Task: estimate the r2SCAN meta-GGA result for the intermetallic ScRhPtZn(110) surface (space group F-43m) (d_slab = 4.4 Å).
Answer: mean nearest-neighbour distance 2.600 angstrom, height difference between the highest and lowest nuclei in the film 2.538 angstrom and separation of the closest pair of atoms 2.570 angstrom